First-principles data

[rev-vdW-DF2] P absorbed interstitially just under the Si-terminated TaSi2(10-12) surface, 1.0 P atoms/nm², lowest-energy site 2.15–4.3 Å below the surface (remark: metastable, as a structure with a displaced host atom lies over 1 eV lower): height of the phosphorus atom over the uppermost atoms of the pristine surface = -3.88 angstrom, distance between P and the closest Si atom = 2.18 angstrom, distance between P and the closest Ta atom = 2.26 angstrom, AIM atomic charge q_P = -1.47 e
[r2SCAN+rVV10] a single Mn adatom on W(110) under 1.5% of biaxial compression: adatom–W bond length (shortest) at the lowest-barrier diffusion transition state = 2.58 angstrom, adatom height at the transition state of the easiest hop, relative to the clean surface's outermost atom = 2.17 angstrom, q_Bader at the saddle point of the easiest hop = 0.35 e, magnitude of the adatom's Hirshfeld spin moment at the transition state of the lowest-barrier hop = 4.37 μB
[rev-vdW-DF2] dissociation of adsorbed SiHCl3 into adsorbed SiHCl2 and Cl on the Co-covered, Si-terminated CoSi2(111) surface (5.4 Co nm⁻²), in-plane cell area 1.12 nm² (remark: the program warned about an electronic state; DFT didn't follow the whole path): Si-Cl bond length in the transition state (breaking bond) = 2.09 angstrom, abs(ν_imag) at the TS, rigid slab = 131 cm^-1, net atomic Bader charges summed over the adsorbate in the transition state = -0.15 e, zero-point vibrational energy correction to the forward reaction barrier = -0.01 eV
[G0W0@ωB97X-D3(BJ)//ωB97X-D3(BJ)] gaseous Ir(CO)2, name: dicarbonyliridium (remark: not checked against measurements): electron binding energy of occupied level 1, numbered downward from the highest with degenerate levels taken together = 8.1 eV, electron binding energy of occupied level 2, numbered downward from the highest with degenerate levels taken together = 8.6 eV, electron binding energy of occupied level 3, numbered downward from the highest with degenerate levels taken together = 8.9 eV, electron binding energy of occupied level 4, numbered downward from the highest with degenerate levels taken together = 9.0 eV, electron binding energy of occupied level 5, numbered downward from the highest with degenerate levels taken together = 9.5 eV, electron binding energy of occupied level 6, numbered downward from the highest with degenerate levels taken together = 10.0 eV
[r²SCAN] diamond-cubic Ge, substitutional nitrogen dopant next to a substitutional tin dopant, lowest-energy configuration for each charge state: lowest principal value of the defect elastic dipole, q = -1, Fermi energy at the valence-band maximum (expansion positive) = -10.2 eV, middle of the three eigenvalues of the elastic dipole P, charge state q = -1, Fermi level pinned at the VBM, P > 0 for expansion = -9.1 eV, maximum eigenvalue of the elastic dipole tensor Pij for q = -1 and EF = E_VBM (positive = expansive) = 7.5 eV
[r²SCAN] InP [F-43m], ordered alloy with Ge on 1 of 8 In sites, neutral In7GeP8 cell of symmetry F-43m: lattice constant a_avg expressed for the parent unit cell = 5.882 angstrom
[r²SCAN] Ga2O3 with an amorphous structure, Ga atom (bonded to 4 O; 3.71 Å from the defect) at interstitial H (charge +1; as a hydroxyl; nearest metals Ga at 2.4 Å, Ga at 2.4 Å, Ga at 2.6 Å, Ga at 2.7 Å and Ga at 3.4 Å) (remark: not checked against measurements; a learned potential made the glass; without the cell's charged background, about 0.2 eV higher per unit of positive charge; with the core hole its sign may differ): initial-state gallium 1s core-electron binding energy minus its mean value in the film without defects = 0.27 eV, Ga 1s BE shift (initial state only, same atom, defective minus pristine) = 0.01 eV
[HSE06 ΔSCF on r2SCAN+rVV10 geometries] clean GaAs(110), F atom (bonded to Ga of the surface) of the adsorbed product of the step WF6 → WF5* + F*, adsorption density 0.74 nm⁻² (remark: not checked against measurements; the product may have lower forms; less sure, as electrons probably drifted into a level that the hole pulls down): F 1s core-electron binding energy shift (ΔCEBE) relative to F bound to W in an isolated WF6 molecule = -5.42 eV
[RPBE at r2SCAN's lattice] o-HfO2 [Pca2_1], yttrium-on-hafnium substitution next to hydrogen at an interstitial site, charge 0, C1 symmetry, local vibrational mode: the highest of 2, mainly a stretch of O-H: wave number within the harmonic approximation = 3497 cm^-1
[r²SCAN] 4H-SiC, magnesium-on-silicon substitution next to the carbon self-interstitial, 4H polytype, charge +1, Cs symmetry, local vibrational mode: the 6th highest of 8, mostly of atoms other than the defect's C and Mg, in a phonon gap: fractional contribution to the mode kinetic energy from one C neighbor 1.52 Å from the defect's C = 0.66, squared amplitude of the normalized mass-weighted eigenvector on a Si atom close to the defect = 0.16
[r²SCAN] ceria (CeO2) [Fm-3m], boron-on-oxygen substitution (remark: this charge state isn't settled): distance between B and its nearest neighbor O in the +2 charge state = 1.36 angstrom, B off-site displacement, q = +2 = 1.09 angstrom
[DD-RSH-CAM] HfZrO4 [P21], Rh on Zr's site, an ordered alloy (remark: less sure for a partly filled d or f shell): (-2/-3) level relative to the valence band maximum = 4.99 eV, (-2/-3) level's depth below the conduction band minimum = 1.73 eV
[r2SCAN+rVV10//rev-vdW-DF2] Ru(C6H6)(chd) adsorbed on Ru(10-15) precovered with 5.9 CO per nm², 1.69 nm² cell, chd: 1,3-cyclohexadiene (remark: the same calculation in rev-vdW-DF2 missed its lab check on clean surfaces; an adsorbate's ring lies on the surface, and has nearly left its metal): E_ads (negative if bound) = -4.60 eV
[HISS] wurtzite GaN [P63mc], F on N's site next to S on N's site, net spin 1 μB at charge +2 and 0 μB at charge +1 (remark: one charge is never the lowest (negative U); the pair isn't bound at some charges; such values missed their lab check): vertical emission energy for radiative electron capture at charge state +2 = 0.83 eV, optical ionization energy (vertical) for electron detrapping from charge +1 = 3.24 eV, vertical photoluminescence energy for hole capture at charge +1 = 0.82 eV, vertical photoionisation energy for hole release from charge state +2 = 3.23 eV
[HSE] a Si dangling bond (backed by three O) near the interface of SiO2 on the polar faces of 4H-SiC, 4.6 Å into the amorphous SiO2 from interface 1, the Si face, (0001), of 4H-SiC against SiO2, total charge 0, reaction: Si• + HF → Si-F + H (remark: one path at one site in one model; an end point may not be fully relaxed; not checked against measurements): ΔE of reaction, isolated reactants to isolated products = -0.95 eV
[r²SCAN] a-GaZnO (Ga:Zn = 2:1), Ga atom (with a share of the trapped electrons; neighbours O at 1.88, 1.92 and 2.06 Å; nearest metal Zn at 2.41 Å; 2.23 Å from the defect) at an O vacancy (charge 0; the missing O was bonded to 2 Ga and 2 Zn; nearest metals Zn at 2.1 Å, Ga at 2.2 Å, Ga at 2.2 Å, Zn at 2.3 Å and Ga at 3.5 Å) (remark: a learned potential made the glass): change in s-orbital occupation in the atomic sphere relative to the same atom in the defect-free structure = 0.15